Simulation summary

amorphous indium gallium oxide with an atomic In:Ga ratio of 2:1, O atom (bonded to 4 In; to 3 In without the defect; 2.40 Å from the defect) at interstitial H (charge -1; as H on metal; nearest metals In at 1.8 Å, In at 2.0 Å, In at 2.1 Å, Ga at 3.2 Å and In at 3.5 Å) by DFT (r2SCAN) (remark: such values missed their lab check; a learned potential made the glass; usually not the lowest form at this charge) -> ¹⁷O C_Q 2.01 MHz, electric field gradient asymmetry parameter 0.40
amorphous indium zinc oxide with an atomic In:Zn ratio of 1:2, O atom (bonded to 2 In and 2 Zn at 1.93 to 2.35 Å), defect-free, quenched sample 4 by LAK on r²SCAN geometries (remark: such values missed their lab check; a learned potential made the glass) -> ¹⁷O C_Q 1.88 MHz
amorphous In-Ga-Zn-O (In:Ga:Zn = 3:1:1), O atom (bonded to 2 Ga and 1 Zn; 2.70 Å from the defect) at interstitial H (charge -1; as a hydroxyl; nearest metals Ga at 2.4 Å, Ga at 2.4 Å, In at 3.0 Å, In at 3.0 Å and Zn at 3.3 Å) by LAK on r²SCAN geometries (remark: such values missed their lab check; a learned potential made the glass; metals trap two of the electrons, and in HSE06 such forms are almost never as stable as charge +1; includes a lasting rearrangement of the glass) -> ¹⁷O C_Q 5.39 MHz
amorphous gallium zinc oxide with an atomic Ga:Zn ratio of 2:1, O atom (bonded to 3 Ga at 1.83 to 1.89 Å), defect-free, quenched sample 6 by LAK on r²SCAN geometries (remark: such values missed their lab check; a learned potential made the glass) -> ¹⁷O C_Q 4.40 MHz
amorphous indium zinc oxide with an atomic In:Zn ratio of 5:1, O atom (of a hydroxyl; neighbours In at 2.14 Å (which has 5 O), In at 2.15 Å (6 O); H at 1.000 Å; 1.0 Å from the defect) at interstitial H (charge -1; as a hydroxyl; nearest metals In at 2.6 Å, In at 2.7 Å, In at 2.7 Å, In at 3.0 Å and In at 3.1 Å) by HSE06 on r²SCAN geometries (remark: such values missed their lab check; a learned potential made the glass; it may ionize in a larger cell; metals trap two of the electrons, and in HSE06 such forms are almost never as stable as charge +1; includes a lasting rearrangement of the glass) -> ¹⁷O C_Q 5.59 MHz, electric field gradient asymmetry parameter 0.47
amorphous In-Ga oxide (In:Ga = 1:2), O atom (bonded to 3 Ga at 1.83 to 1.93 Å), defect-free, quenched sample 5 by r²SCAN with semicore states (remark: such values missed their lab check; a learned potential made the glass) -> ¹⁷O C_Q 6.36 MHz
amorphous Ga$_{2}$O$_{3}$ (a-Ga$_{2}$O$_{3}$), O atom (bonded to 3 Ga at 1.80 to 1.94 Å), defect-free, quenched sample 7 by r²SCAN with semicore states (remark: such values missed their lab check; a learned potential made the glass; the sign means little, as η is near 1) -> ¹⁷O C_Q -5.12 MHz
amorphous In-Ga-Zn-O (In:Ga:Zn = 2:1:2), O atom (bonded to 2 In, 1 Ga and 1 Zn; 3.37 Å from the defect) at an O vacancy (charge +2; the missing O was bonded to 3 In and 1 Zn; nearest metals Zn at 2.0 Å, In at 2.2 Å, In at 2.6 Å, Zn at 2.8 Å and In at 3.2 Å) by HSE06 on r²SCAN geometries (remark: such values missed their lab check; a learned potential made the glass; the sign means little, as η is near 1) -> ¹⁷O C_Q -3.65 MHz
amorphous indium gallium oxide with an atomic In:Ga ratio of 1:1, O atom (bonded to 3 In and 1 Ga at 1.87 to 2.31 Å), defect-free, quenched sample 7 by r²SCAN with semicore states (remark: such values missed their lab check; a learned potential made the glass) -> ¹⁷O C_Q 2.01 MHz
amorphous indium gallium oxide with an atomic In:Ga ratio of 1:5, O atom (bonded to 3 Ga at 1.90 to 1.92 Å), defect-free, quenched sample 5 by r²SCAN with semicore states (remark: such values missed their lab check; a learned potential made the glass) -> ¹⁷O C_Q 5.28 MHz
amorphous gallium zinc oxide with an atomic Ga:Zn ratio of 1:5, O atom (bonded to 2 Ga and 2 Zn; to 2 Ga and 1 Zn without the defect; 3.11 Å from the defect) at interstitial H (charge +1; as a hydroxyl; nearest metals Zn at 2.5 Å, Zn at 2.5 Å, Ga at 2.7 Å, Zn at 2.9 Å and Zn at 3.3 Å) by LAK on r²SCAN geometries (remark: such values missed their lab check; a learned potential made the glass) -> ¹⁷O C_Q -3.48 MHz
amorphous indium zinc oxide with an atomic In:Zn ratio of 1:5, O atom (bonded to 4 Zn; 2.99 Å from the defect) at an O vacancy (charge 0; the missing O was bonded to 1 In and 3 Zn; nearest metals Zn at 1.5 Å, Zn at 2.0 Å, Zn at 2.4 Å, In at 2.5 Å and Zn at 3.1 Å) by LAK on r²SCAN geometries (remark: such values missed their lab check; a learned potential made the glass) -> ¹⁷O C_Q 1.32 MHz
amorphous In-Ga-Zn-O (In:Ga:Zn = 1:4:1), O atom (bonded to 3 Ga; 2.72 Å from the defect) at interstitial H (charge -1; as a hydroxyl; nearest metals Ga at 2.4 Å, Ga at 2.5 Å, Ga at 2.6 Å, Ga at 3.0 Å and In at 3.1 Å) by LAK on r²SCAN geometries (remark: such values missed their lab check; a learned potential made the glass; metals trap two of the electrons, and in HSE06 such forms are almost never as stable as charge +1) -> ¹⁷O C_Q 5.84 MHz
amorphous indium zinc oxide with an atomic In:Zn ratio of 1:1, O atom (bonded to 3 In and 1 Zn; 1.84 Å from the defect) at interstitial H (charge -1; as a hydroxyl; nearest metals Zn at 2.5 Å, Zn at 2.7 Å, In at 2.8 Å, In at 2.8 Å and In at 3.0 Å) by HSE06 on r²SCAN geometries (remark: such values missed their lab check; a learned potential made the glass; it may ionize in a larger cell; metals trap two of the electrons, and in HSE06 such forms are almost never as stable as charge +1) -> ¹⁷O C_Q -2.06 MHz
amorphous In-Ga-Zn oxide (In:Ga:Zn = 2:3:1), O atom (bonded to 1 In, 1 Ga and 2 Zn; 2.95 Å from the defect) at interstitial H (charge +1; as a hydroxyl; nearest metals Ga at 2.5 Å, Zn at 2.6 Å, Zn at 2.8 Å, In at 2.9 Å and In at 2.9 Å) by HSE06 on r²SCAN geometries (remark: such values missed their lab check; a learned potential made the glass) -> ¹⁷O C_Q -2.21 MHz
amorphous Ga-Zn oxide (Ga:Zn = 1:1), O atom (neighbours Ga at 1.84 Å (which has 4 O), Ga at 1.92 Å (4 O), Zn at 1.98 Å (3 O); 2.45 Å from the defect) at an O vacancy holding one H (charge +1; as H on metal; the missing O was bonded to 1 Ga and 3 Zn; nearest metals Zn at 1.9 Å, Zn at 1.9 Å, Ga at 2.0 Å, Zn at 2.4 Å and Zn at 3.7 Å) by HSE06 on r²SCAN geometries (remark: such values missed their lab check; a learned potential made the glass) -> ¹⁷O C_Q 5.14 MHz, electric field gradient asymmetry parameter 0.87